First-principles data

formula; symmetry; functional; net magnetic moment μ [μ_B/atom]
Mo3Co3Cu; R3m; DFT (PBEsol); 0.30
La2Co4MgZn; Amm2; r2SCAN meta-GGA; 0.63